r2SCAN+rVV10 run on a-Ga2O3, reaction Ga-O + H2S → Ga-SH + H-O of one molecule with one Ga-O bond, at one 1.85 Å bond picked as typical, with the attacked Ga bonded to 5 O, and the leaving O to 2 Ga at an angle of 126° to the bond (remark: not checked against measurements; a learned potential made the glass; other bonds change too; the search is unsure in glasses with a metal) finished: pre-reactive complex energy relative to the separated reactants (free molecule and empty glass) = 1.46 eV
r2SCAN+rVV10 run on W(NtBu)2(NMe2)2 adsorbed on bare GaN(10-10), coverage 0.55 per nm², intact finished: min. d(W–N), adsorbate W to surface N = 2.15 Å, min. d(N–Ga), adsorbate N to surface Ga = 1.97 Å, largest change in W–N bond distance upon adsorption = 0.293 Å, largest change in C–N bond distance upon adsorption = 0.035 Å, largest change in C–H bond distance upon adsorption = -0.010 Å
RPBE//rev-vdW-DF2 run on the reaction Ti(N(CH3)2)2Cl2* → Ti(N(CH3)2)Cl2* + N(CH3)2* on Al-terminated Al3Ti(110) precovered with 17.1 H per nm², 1.4 nm² cell (remark: the layer rearranges into a higher form than its reference, and a lower one may exist; the search may have missed a lower arrangement of the layer; the reactant is unbound in this method, so this means little) finished: Ea from the adsorbed reactant = 0.51 eV
r2SCAN with HSE06 band edges run on wurtzite InN, platinum replacing indium (Pt_In) (remark: a further charge may be stable; this method missed its lab check) finished: minimum stable charge q_min = 1 e
LAK on r2SCAN geometries run on amorphous ternary oxide containing indium and gallium in a mole ratio of 1 to 5, In atom (neighbours O at 2.07, 2.11, 2.16, 2.18, 2.24 and 2.24 Å; nearest metal Ga at 2.88 Å; 3.06 Å from the defect) at interstitial H (charge +1; as a hydroxyl; nearest metals Ga at 2.4 Å, Ga at 2.6 Å, Ga at 2.9 Å, Ga at 2.9 Å and In at 3.1 Å) (remark: such values missed their lab check, which had only other elements; a learned potential made the glass; includes a lasting rearrangement of the glass) finished: C_Q(¹¹⁵In) = -213 MHz, η (EFG) = 0.41
LAK on r2SCAN geometries run on amorphous In-Ga-Zn oxide (In:Ga:Zn = 2:1:2), In atom (bonded to 5 O; to 4 O without the defect; 3.21 Å from the defect) at an O vacancy (charge +2; the missing O was bonded to 3 In and 1 Zn; nearest metals Zn at 2.0 Å, In at 2.2 Å, In at 2.6 Å, Zn at 2.8 Å and In at 3.2 Å) (remark: such values missed their lab check, which had only other elements; a learned potential made the glass) finished: C_Q(¹¹⁵In) = -199 MHz
DFT (r2SCAN) run on amorphous phase of In-Ga-Zn-O with 2:3:1 cation stoichiometry, Ga atom (with a share of the trapped electrons; neighbours O at 1.88, 1.91 and 1.95 Å; nearest metal In at 2.65 Å; 1.81 Å from the defect) at an O vacancy (charge 0; the missing O was bonded to 1 In and 2 Ga; nearest metals In at 1.3 Å, Ga at 1.8 Å, Ga at 2.4 Å, In at 3.3 Å and Zn at 3.5 Å) (remark: a learned potential made the glass) finished: change in s-orbital occupation in the atomic sphere relative to the same atom in the defect-free structure = 0.09
rev-vdW-DF2 run on MoOF4 adsorbed on CO-precovered Mo(110) with 10.7 CO per nm², 1.12 nm² cell (remark: a rough estimate, and no saddle; the path's top lies elsewhere) finished: barrier to passage of the molecule through the surface layer, measured from the gas phase = 0.42 eV
DFT (r2SCAN) run on Ti substituting for Si at the coincidence interface of tetragonal MoSi2(110) with Ta-terminated WC-type TaN(0001), substituting on the most open Si site, one solute atom per 0.71 nm², matched at 4:9 surface cells, rotated by 0.1°, TaN strained by 2.8% and 2.5% (remark: not checked against measurements; an idealized interface, with no sites tried inside the TaN) finished: segregation energy relative to a substitutional site in bulk MoSi2 (negative = favorable segregation) = -0.97 eV
binary-encounter-Bethe (BEB) theory on Hartree-Fock orbitals with an ωB97M-V threshold run on gaseous AlCl2(OH), name: dichloro(hydroxo)aluminium (remark: this method missed its lab check) finished: peak electron-impact total ionization cross section (TICS) = 9.96 Å²
DFT (PBEsol) run on amorphous SiO2 slab bearing 4.1 OH per square nanometer of surface, band of the torsion of OH bonded to Si (the lower in wavenumber of 2 such; one mode per cell) at the reacting site after the step O-H* + SiMe3(OEt) → O-SiMe2(OEt)* + CH4, 1.5 nm² cell (remark: not checked against measurements; one small patch, and a learned potential made the glass; the product may have lower forms; rough, from few k-points) finished: IIR per cell (in-plane, x + y) = 56 km/mol
TASK on r2SCAN geometries run on Sn-substituted InSb (F-43m, 1.56% Sn occupancy on the In site, 2.3×10²⁰ cm⁻³), periodic array of neutral dopants, at the undoped r2SCAN+rVV10 lattice, no spin-orbit coupling (remark: the same calculation in HSE06 missed its lab check; the sampled k-points may miss some valleys) finished: Fermi level relative to the valence band maximum = 1.275 eV, optical band gap widening = 0.935 eV, optical m* for n-type carriers = 0.175 m_0, bare free-carrier plasmon energy = 1.33 eV